Calculated properties

methanol vapor adsorbed on unpassivated Re(0001) (adsorbed as the whole molecule, 0.95 per square nanometre) was studied in vdW-DF2, where its shortest O_ads–Re_surf bond distance equals 2.44 Å.